Simulation summary

crystal & system & theory & remark & result \\
\hline
amorphous indium gallium zinc oxide with an atomic ratio of In:Ga:Zn = 10:1:1 & O atom (neighbours Zn at 1.95 Å (which has 4 O), In at 2.18 Å (5 O), In at 2.20 Å (4 O), In at 2.20 Å (5 O); 2.47 Å from the defect) at interstitial H (charge -1; as H on metal; nearest metals In at 1.9 Å, In at 2.0 Å, Zn at 2.5 Å, In at 3.0 Å and In at 3.6 Å) & LAK ΔSCF on r²SCAN geometries & not checked against measurements; a learned potential made the glass; usually not the lowest form at this charge; without the cell's charged background, about 0.2 eV higher per unit of positive charge & ΔE$_B$(O 1s) with respect to the pristine-film O average -0.29 eV \\
a-In-Ga-O (cation ratio In:Ga = 2:1) & O atom (neighbours Ga at 1.88 Å (which has 5 O), In at 2.03 Å (4 O), In at 2.28 Å (6 O), In at 2.31 Å (6 O); 3.87 Å from the defect) at an O vacancy (charge +2; the missing O was bonded to 2 In and 1 Ga; nearest metals Ga at 2.0 Å, In at 2.0 Å, In at 2.5 Å, In at 3.4 Å and In at 3.4 Å) & HSE06 ΔSCF on r²SCAN geometries & not checked against measurements; a learned potential made the glass; without the cell's charged background, about 0.2 eV higher per unit of positive charge & ΔE$_B$(O 1s) with respect to the pristine-film O average 0.58 eV \\
am-Al$_2$O$_3$ with a surface OH concentration of 7.2 per nm² & O atom (in H2O; bonded to 2 H, and to Al of the surface; donating 2 H bonds to O) of reacted OH (turned into H2O (with H from the slab, on Al)), coverage 0.90 × 10¹⁴ cm⁻² & PBEsol ΔSCF on r²SCAN+rVV10 geometries & not checked against measurements; one small patch, and a learned potential made the glass; the surface is metastable, as it has a lower form; other products may be lower & XPS chemical shift of O 1s vs. O bonded to 2 H in H$_2$O(g) -2.04 eV \\
a-Al$_2$O$_3$-coated a-InGaZn$_4$O$_7$ & O atom (bonded to 3 Zn at 1.96 to 2.07 Å and 1 In at 2.15 Å; 2.7 Å from the defect's centre; 2.8 Å into the amorphous InGaZn4O7 from the interface) at an O vacancy (charge 0; 2.2 Å into the amorphous InGaZn4O7 from the interface) in a stack & HSE06 ΔSCF & atoms' shifts narrowly missed their lab check; one small model of the interface & O 1s core-level shift relative to the same atom in the defect-free structure -0.07 eV \\
bare Ta(110) surface & O atom (bonded to 3 Ta of the surface) of reacted NO (split into N (on Ta) and O (on Ta)), coverage 0.81 × 10¹⁴ cm⁻² & PBEsol ΔSCF on r²SCAN+rVV10 geometries & not checked against measurements; other products may be lower & work-function-corrected O 1s binding energy shift vs. O with 2 bonded H neighbours in H$_2$O vapour (Φ of the adsorbate-free surface added) -4.22 eV \\
amorphous indium gallium zinc oxide with an atomic ratio of In:Ga:Zn = 2:1:3 & O atom (neighbours Ga at 1.84 Å (which has 4 O), Zn at 2.13 Å (4 O), In at 2.24 Å (5 O), In at 2.57 Å (6 O); 2.79 Å from the defect) at an O vacancy holding one H (charge +1; as H on metal; the missing O was bonded to 1 Ga and 3 Zn; nearest metals Zn at 1.8 Å, Zn at 2.0 Å, Zn at 2.3 Å, Ga at 2.9 Å and Zn at 3.4 Å) & LAK ΔSCF on r²SCAN geometries & not checked against measurements; a learned potential made the glass; without the cell's charged background, about 0.2 eV higher per unit of positive charge & ΔE$_B$(O 1s) with respect to the pristine-film O average 0.26 eV \\
hydroxylated rutile SnO2(110), with 4.7 terminal OH and 4.7 bridging OH per nm² & O atom (in C2H3O2; bonded to C, and to Sn of the surface) of the adsorbed product of the step OH* + AcOH → OAc* + H2O, coverage 0.78 per nm² & HSE06 ΔSCF on r²SCAN+rVV10 geometries & not checked against measurements; the product may have lower forms & O 1s core-electron binding energy shift (ΔCEBE) relative to O bound to C in an isolated AcOH molecule -1.02 eV \\
amorphous indium gallium zinc oxide with an atomic ratio of In:Ga:Zn = 4:2:3 & O atom (neighbours In at 2.04 Å (which has 5 O), In at 2.07 Å (5 O), In at 2.13 Å (5 O); 3.8 Å from the defect) at an O vacancy with one H 2.2 Å away (charge -1; as H on metal; the missing O was bonded to 1 In, 1 Ga and 2 Zn; the metals nearest to the vacant site are Zn at 1.4 Å, Ga at 1.5 Å, Zn at 2.0 Å, In at 2.4 Å and Zn at 3.4 Å) & HSE06 ΔSCF on r²SCAN geometries & not checked against measurements; a learned potential made the glass; it may ionize in a larger cell; metals trap two of the electrons, and in HSE06 such forms are almost never as stable as charge +1; without the cell's charged background, about 0.2 eV higher per unit of positive charge & ΔE$_B$(O 1s) with respect to the pristine-film O average -0.26 eV \\
hydroxylated m-ZrO$_2$($\bar{1}$11) slab with 4.5 bridge-bonded OH per nm² of surface & O atom (bonded to C; accepting an H bond from O; one of 5 alike) of intact adsorbed dicobalt hexacarbonyl tert-butylacetylene, coverage 0.75 × 10¹⁴ cm⁻² & r²SCAN ΔSCF on r²SCAN+rVV10 geometries & not checked against measurements; at best metastable, as a reacted form is lower; less sure, as electrons probably drifted into a level that the hole pulls down & core-level O 1s binding-energy shift (relative to O bonded to C in gaseous CCTBA) -0.67 eV; final-state (screening) part of the O 1s shift (relative to O bonded to C in gaseous CCTBA) -0.93 eV \\
a-In-Zn-O (cation ratio In:Zn = 1:5) & O atom (neighbours Zn at 1.95 Å (which has 4 O), Zn at 1.96 Å (4 O), Zn at 1.96 Å (4 O), Zn at 2.01 Å (4 O)), sample 4, generated by quenching, no defect introduced & r²SCAN ΔSCF & not checked against measurements; a learned potential made the glass & ΔE$_B$(O 1s) with respect to the pristine-film O average 0.21 eV \\
β-Si3N4(0001) with 6.0 NH2 and 6.0 NH per nm² & O atom (in C6H14O3V; bonded to C and V; accepting an H bond from N; one of 2 alike) of the adsorbed product of the step N-H* + VO(OiPr)3 → N-VO(OiPr)2* + iPrOH, coverage 0.67 per nm² & PBEsol ΔSCF on r²SCAN+rVV10 geometries & not checked against measurements; the product may have lower forms & core-level O 1s binding-energy shift (relative to O bonded to C and V in gaseous VO(OiPr)3) -1.29 eV \\
a-Ga-Zn-O (cation ratio Ga:Zn = 1:1) & O atom (neighbours Ga at 1.82 Å (which has 4 O), Ga at 1.83 Å (4 O), Zn at 1.93 Å (4 O)), sample 5, generated by quenching, no defect introduced & HSE06 ΔSCF on r²SCAN geometries & not checked against measurements; a learned potential made the glass & ΔE$_B$(O 1s) with respect to the pristine-film O average 0.26 eV \\